sinoite (disilicon dinitride oxide), antisite N on the O sublattice adjacent to antisite O on the N sublattice, charge 0, atom: N with 2 Si at 1.59 to 1.63 Å, part of the defect | PBEsol ΔSCF on r²SCAN geometries (remark: such values missed their lab check) | core-level N 1s binding-energy shift (relative to the perfect crystal) -2.24 eV
a-SiO₂ (4.1 OH/nm²), N atom (in C11H24N3Zr; bonded to 2 C and Zr; N-C 1.44 Å, N-Zr 2.08 Å) of reacted ZrCp(NMe2)3 (turned into C11H24N3Zr (with H from the slab, on O)), θ = 0.69 nm⁻² | PBEsol ΔSCF on r²SCAN+rVV10 geometries (remark: not checked against measurements; one small patch, and a learned potential made the glass; the surface is metastable, as it has a lower form; other products may be lower) | core-level N 1s binding-energy shift (relative to N bonded to 2 C and Zr in gaseous ZrCp(NMe2)3) -0.56 eV
clean (001) face of TiSi₂ in the C54 structure, N atom (in C2H6N; bonded to 2 C, and to Ti of the surface) of reacted Ta(NMe2)5 (split into C8H24N4Ta (on Si and Ti) and C2H6N (on Ti)), θ = 0.64 nm⁻² | RPBE ΔSCF on r²SCAN+rVV10 geometries (remark: not checked against measurements; the thin slab distorts; the surface is metastable, as it has a lower form; other products may be lower) | core-level N 1s binding-energy shift (relative to N bonded to 2 C and Ta in gaseous Ta(NMe2)5, the mean over its unlike such atoms, after adding the adsorbate-free surface's work function) -1.49 eV
wurtzite AlN (space group P63mc), vacancy of Al next to interstitial H, charge -2, atom: N with 1 H at 1.04 Å and 3 Al at 1.88 to 1.90 Å, 1.0 Å from the defect | HSE06 ΔSCF on r²SCAN geometries (remark: such values missed their lab check) | core-level N 1s binding-energy shift (relative to the perfect crystal) -0.13 eV
carbon (C) (space group Fd3̄m, #227), substitutional N impurity adjacent to H at an interstitial site, charge 0, atom: N with 1 H at 1.30 Å and 3 C at 1.45 Å, part of the defect | r²SCAN ΔSCF (remark: such values missed their lab check) | core-level N 1s binding-energy shift (relative to N on C's site at charge +1) -3.74 eV | initial-state part of the N 1s shift (relative to N on C's site at charge +1) -4.35 eV | final-state (screening) part of the N 1s shift (relative to N on C's site at charge +1) 0.61 eV
β-Si3N4 (space group P63/m), Pb on Si's site, charge -2, atom: N with 2 Si at 1.62 Å, 1.8 Å from the defect | PBEsol ΔSCF on r²SCAN geometries (remark: such values missed their lab check) | core-level N 1s binding-energy shift (relative to the same site in the perfect crystal) -3.40 eV | core-level N 1s binding-energy shift (relative to the mean over N's sites in the perfect crystal) -3.69 eV
amorphous Al2O3 with 7.2 OH per nm², N atom (in C10H31N5Ta; bonded to H, 2 C and Ta; donating an H bond to O) of reacted Ta(NMe2)5 (turned into C10H31N5Ta (with H from the slab, on O)), coverage 0.45 per nm² | HSE06 ΔSCF on r²SCAN+rVV10 geometries (remark: not checked against measurements; one small patch, and a learned potential made the glass; the surface is metastable, as it has a lower form; other products may be lower) | core-level N 1s binding-energy shift (relative to N bonded to 2 C and Ta in gaseous Ta(NMe2)5, the mean over its unlike such atoms) 1.70 eV
pristine surface of amorphous InGaZnO₄, N atom (in C6H16NSi; bonded to 2 C and Si, and to Ga of the surface) of reacted SiH3(NiPr2) (split into C6H16NSi (on Ga and O) and H (on Zn)), θ = 0.86 nm⁻² | r²SCAN ΔSCF on r²SCAN+rVV10 geometries (remark: not checked against measurements; one small patch, and a learned potential made the glass; other products may be lower) | core-level N 1s binding-energy shift (relative to N bonded to 2 C and Si in gaseous SiH3(NiPr2)) 2.01 eV | initial-state part of the N 1s shift (relative to N bonded to 2 C and Si in gaseous SiH3(NiPr2)) 3.56 eV | final-state (screening) part of the N 1s shift (relative to N bonded to 2 C and Si in gaseous SiH3(NiPr2)) -1.55 eV
bilayer of a-Al₂O₃ on top of a-Si₃N₄, N atom (bonded to 2 Si at 1.61 to 1.64 Å with an angle of 116°; 4.1 Å into the amorphous Si3N4 from the interface) in a stack | r²SCAN ΔSCF on HSE06 geometries (remark: atoms' shifts narrowly missed their lab check; one small model of the interface) | core-level N 1s binding-energy shift (relative to the mean line inside the amorphous Si3N4) -2.03 eV
bare NiAl(110), N atom (bonded to 2 Ni and 3 Al of the surface) of adsorbed atomic N, coverage 1.08 per nm² | RPBE ΔSCF on r²SCAN+rVV10 geometries (remark: not checked against measurements; a bond of the surface opens) | core-level N 1s binding-energy shift (relative to N bonded to 3 H in gaseous NH3, after adding the adsorbate-free surface's work function) -4.16 eV
Ir(111), with a quarter layer of O in fcc hollows (2×2), N atom (in C6H19N3Si; bonded to 2 C and Si) of reacted SiH(NMe2)3 (rearranged), coverage 0.98 per nm² | r²SCAN ΔSCF on r²SCAN+rVV10 geometries (remark: not checked against measurements; other products may be lower; the hole is probably overscreened in this small cell) | core-level N 1s binding-energy shift (relative to N bonded to 2 C and Si in gaseous SiH(NMe2)3, after adding the adsorbate-free surface's work function) 1.36 eV | final-state (screening) part of the N 1s shift (relative to N bonded to 2 C and Si in gaseous SiH(NMe2)3, after adding the adsorbate-free surface's work function) -1.26 eV
GaN(0001), with H on three in four of the top Ga atoms, surface N atom (bonded to 4 Ga; 0.8 Å below the surface's top heavy atom; N-Ga 1.91 to 1.96 Å; one of 3 alike) | r²SCAN ΔSCF on r²SCAN+rVV10 geometries (remark: its lab check passed, but had no case like this; the slab has an unscreened polarization field; the slab's own field lowers the top's lines by roughly 0.2 eV against the substrate's) | core-level N 1s binding-energy shift (relative to the substrate's own line) -0.40 eV | initial-state part of the N 1s shift (relative to the substrate's own line) -0.51 eV
0.25 ML O(hcp)/Ru(0001)-(2×2), N atom (bonded to 2 C and Ti, and to Ru of the surface; one of 2 alike) of intact adsorbed Ti(NMe2)4, θ = 0.99 nm⁻² | RPBE ΔSCF on r²SCAN+rVV10 geometries (remark: not checked against measurements) | core-level N 1s binding-energy shift (relative to N bonded to 2 C and Ti in gaseous Ti(NMe2)4, after adding the adsorbate-free surface's work function) 0.32 eV
TiN(111)/o-Hf₀.₅Zr₀.₅O₂/TiN(111) heterostructure with extra O at an areal density of 5.6 nm⁻², N atom (bonded to 6 Ti at 2.04 to 2.10 Å; 3.0 Å from the defect's centre; 1.1 Å into the electrode from the electrode's outer plane that the polarization points towards) at O on N's site (1.1 Å into the electrode from the electrode's outer plane that the polarization points towards) in a stack | r²SCAN ΔSCF (remark: atoms' shifts narrowly missed their lab check; one small model of the interface; the oxide has a head-to-head domain wall) | core-level N 1s binding-energy shift (relative to the same atom without the defect) 0.20 eV
bare MgO(100) surface, N atom (bonded to 2 C and Zr, and to Mg of the surface; one of 3 alike) of intact adsorbed Zr(NEtMe)4, θ = 0.71 nm⁻² | r²SCAN ΔSCF on r²SCAN+rVV10 geometries (remark: not checked against measurements) | core-level N 1s binding-energy shift (relative to N bonded to 2 C and Zr in gaseous Zr(NEtMe)4) -0.33 eV | initial-state part of the N 1s shift (relative to N bonded to 2 C and Zr in gaseous Zr(NEtMe)4) 0.46 eV | final-state (screening) part of the N 1s shift (relative to N bonded to 2 C and Zr in gaseous Zr(NEtMe)4) -0.79 eV
cuprite (red copper oxide), N atom occupying an O lattice site adjacent to H at an interstitial site, charge 0, atom: N with 1 H at 1.05 Å and 4 Cu at 1.84 to 1.92 Å, part of the defect | r²SCAN ΔSCF (remark: such values missed their lab check) | core-level N 1s binding-energy shift (relative to N on O's site at charge -1) 2.10 eV | initial-state part of the N 1s shift (relative to N on O's site at charge -1) 1.63 eV | final-state (screening) part of the N 1s shift (relative to N on O's site at charge -1) 0.47 eV
Si₃N₄ on polar-face GaN, N atom (bonded to 3 Si at 1.74 to 1.78 Å; 2.9 Å from the defect's centre; 4.2 Å into the amorphous Si3N4 from the interface at the Ga face (0001) of GaN) at an N vacancy (charge 0; spin moment 1 μB; 5.1 Å into the amorphous Si3N4 from the interface at the Ga face (0001) of GaN) in a stack | PBEsol ΔSCF on HSE06 geometries (remark: atoms' shifts narrowly missed their lab check; one small model of the interface; the mean of any spin-split line; includes a wider rearrangement of the stack; atoms move off their sites; includes this model's interface dipole) | core-level N 1s binding-energy shift (relative to the mean line inside the GaN without the defect) -0.01 eV
Si₃N₄ on polar-face Al₀.₂₅Ga₀.₇₅N, N atom (bonded to 3 Si at 1.71 to 1.84 Å; 5.7 Å into the amorphous Si3N4 from the interface at the metal face (0001) of Al0.25Ga0.75N) in a stack | PBEsol ΔSCF on HSE06 geometries (remark: atoms' shifts narrowly missed their lab check; one small model of the interface; includes this model's interface dipole) | core-level N 1s binding-energy shift (relative to the mean line inside the Al0.25Ga0.75N) 0.19 eV | initial-state part of the N 1s shift (relative to the mean line inside the Al0.25Ga0.75N) -0.35 eV | final-state (screening) part of the N 1s shift (relative to the mean line inside the Al0.25Ga0.75N) 0.54 eV
p(2×1)-O/Mo(110) (0.5 ML, threefold hollow), N atom (in C6H18HfN3; bonded to 2 C and Hf; one of 2 alike) of reacted Hf(NMe2)4 (split into C6H18HfN3 (on Mo and O) and C2H6N (on Mo)), θ = 0.89 nm⁻² | r²SCAN ΔSCF on r²SCAN+rVV10 geometries (remark: not checked against measurements; other products may be lower; the hole is probably overscreened in this small cell) | core-level N 1s binding-energy shift (relative to N bonded to 2 C and Hf in gaseous Hf(NMe2)4, after adding the adsorbate-free surface's work function) 0.07 eV | final-state (screening) part of the N 1s shift (relative to N bonded to 2 C and Hf in gaseous Hf(NMe2)4, after adding the adsorbate-free surface's work function) -1.42 eV
bare monoclinic HfO2(-111), N atom (in C6H18HfN3; bonded to 2 C and Hf, and to Hf of the surface; one of 2 alike) of the adsorbed product of the step Hf(NMe2)4 → Hf(NMe2)3* + NMe2*, coverage 0.76 per nm² | HSE06 ΔSCF on r²SCAN+rVV10 geometries (remark: not checked against measurements; the product may have lower forms) | core-level N 1s binding-energy shift (relative to N bonded to 2 C and Hf in gaseous Hf(NMe2)4) 0.35 eV
elemental silicon (Si), substitutional N impurity adjacent to N at an interstitial site, charge 0, atom: N with 3 Si at 1.77 to 1.82 Å, part of the defect | PBEsol ΔSCF on r²SCAN geometries (remark: such values missed their lab check; one k-point can split like atoms by about 0.3 eV) | core-level N 1s binding-energy shift (relative to N on Si's site at charge -1) 0.31 eV
c-boron nitride, O atom occupying a N lattice site, charge -1, atom: N with 3 B at 1.48 to 1.49 Å, 5.4 Å from the defect | HSE06 ΔSCF on r²SCAN geometries (remark: such values missed their lab check) | core-level N 1s binding-energy shift (relative to the perfect crystal) -2.65 eV
bare RuAl(110) surface, N atom (in C2H7NSi; bonded to 2 C and Si, and to Al of the surface) of reacted SiH3(NMe2) (split into C2H7NSi (on Al and Ru) and 2 × H (on Ru)), θ = 1.00 nm⁻² | r²SCAN ΔSCF on r²SCAN+rVV10 geometries (remark: not checked against measurements; other products may be lower) | core-level N 1s binding-energy shift (relative to N bonded to 2 C and Si in gaseous SiH3(NMe2), after adding the adsorbate-free surface's work function) -1.13 eV | initial-state part of the N 1s shift (relative to N bonded to 2 C and Si in gaseous SiH3(NMe2), after adding the adsorbate-free surface's work function) 1.59 eV | final-state (screening) part of the N 1s shift (relative to N bonded to 2 C and Si in gaseous SiH3(NMe2), after adding the adsorbate-free surface's work function) -2.72 eV
hydroxylated hexagonal La2O3(0001), with 10.0 OH per nm², N atom (in C4H12HfN2; bonded to 2 C and Hf; one of 2 alike) of the adsorbed product of the step O-H* + O-Hf(NMe2)3* → (O)2Hf(NMe2)2* + HNMe2 (earlier: Hf(NMe2)4 binds at O-H and loses NMe2 as HNMe2), coverage 0.83 per nm² | r²SCAN ΔSCF on r²SCAN+rVV10 geometries (remark: not checked against measurements; one of several forms of this termination; the surface is metastable, as it has a lower form; the product may have lower forms; a little less sure, as it converged slowly) | core-level N 1s binding-energy shift (relative to N bonded to 2 C and Hf in gaseous Hf(NMe2)4) -2.00 eV | final-state (screening) part of the N 1s shift (relative to N bonded to 2 C and Hf in gaseous Hf(NMe2)4) -0.69 eV